Crystal	System	Functional	Remark	Result
zero-bias MIM junction of FE HfO₂(111) (Pca2_1) with Ru(0001) on both sides	6 cation planes thick, hcp Ru strained to fit the film, abrupt single-domain model, polarization counted from cubic fluorite, with 1/2 O added and 1/2 H added for each outermost cation at its top interface, polarized away from the top interface	r2SCAN+rVV10	not checked against measurements	top-interface CBO shift from the stoichiometric-interface value 0.44 eV
ferroelectric orthorhombic (Pca2_1) Hf₀.₅Zr₀.₅O₂(111) sandwiched between short-circuited Ir(111) electrodes	6 cation planes thick, ordered alloy, fcc Ir strained to fit the film, abrupt single-domain model, polarization counted from cubic fluorite, with 1/2 O added and 1/2 H added for each outermost cation at its top interface, polarized toward the top interface	RPBE on r2SCAN+rVV10 geometries	not checked against measurements	top-interface CBO shift from the stoichiometric-interface value 0.58 eV
a shorted capacitor of tetragonal (P4mm) BaTiO3 (001) between Pt(001) electrodes	17 cation planes thick, ending in TiO2, fcc Pt strained to fit the film, abrupt single-domain model, with Nb in place of all the outermost cations at its top interface, polarized toward the top interface, reached by spontaneous reversal from the opposite polarity	PBEsol on r2SCAN+rVV10 geometries	not checked against measurements; carriers spilled into the film in r2SCAN+rVV10, so barriers and fields reflect a pinned band edge, not the interface in the reference capacitor	shift of the top interface's electron barrier from the stoichiometric interface's (with the stoichiometric capacitor polarized the opposite way) 0.27 eV
wurtzite Al₀.₆₇Sc₀.₃₃N(0001) thin-film capacitor with its top and bottom Mo(110) electrodes shorted together	8 cation planes thick, ordered alloy with zigzag chains of the rarer cation, bcc Mo strained to fit the film, single domain, with Y in place of all the outermost cations at its top interface, polarized away from the top interface	PBEsol on r2SCAN+rVV10 geometries	not checked against measurements; carriers spilled into the film in r2SCAN+rVV10, so barriers and fields reflect a pinned band edge, not the interface	top-interface CBO shift from the stoichiometric-interface value -1.27 eV
zero-bias MIM junction of FE Hf₀.₅Zr₀.₅O₂(001) (Pca2_1) with W(110) on both sides	t = 8 cation layers, cation-ordered, W (bcc) strained to lattice-match the film, abrupt monodomain model, P = 0 for cubic fluorite, upper interface with La on every outermost cation site and 1/2 V_O per site, P down (away from the upper interface)	PBEsol on r2SCAN+rVV10 geometries	not checked against measurements	top-interface CBO shift from the stoichiometric-interface value 0.69 eV
a shorted capacitor of wurtzite Al0.67Sc0.33N (0001) between Ti-ended TiN(111) electrodes	8 cation planes thick, ordered alloy with zigzag chains of the rarer cation, rock-salt TiN strained to fit the film, abrupt single-domain model, with 1 N removed and 1 O added for each outermost cation at its top interface, polarized toward the top interface	TASK on r2SCAN+rVV10 geometries	not checked against measurements; the electrode is strained by up to 5.6%; a band edge is near the Fermi level in r2SCAN+rVV10, so carriers may spill into the film	top-interface CBO shift from the stoichiometric-interface value -1.89 eV
ferroelectric o-phase (Pca21) ZrO₂ (001) layer between two grounded Ti-terminated TiN (111) contacts	8 cation planes thick, rock-salt TiN strained to fit the film, abrupt single-domain model, polarization counted from cubic fluorite, with 1/2 O removed for each outermost cation at its top interface, polarized away from the top interface	LDA on r2SCAN+rVV10 geometries	not checked against measurements; a band edge is near the Fermi level in r2SCAN+rVV10, so carriers may spill into the film in the reference capacitor; electrons in the film probably pin an interface's barrier in the reference capacitor	top-interface CBO shift from the stoichiometric-interface value -0.02 eV
zero-bias MIM junction of FE ZrO₂(111) (Pca2_1) with Ru(0001) on both sides	6 cation planes thick, hcp Ru strained to fit the film, abrupt single-domain model, polarization counted from cubic fluorite, with 1/2 O removed for each outermost cation at its top interface, polarized away from the top interface	LDA on r2SCAN+rVV10 geometries	not checked against measurements	top-interface CBO shift from the stoichiometric-interface value -0.19 eV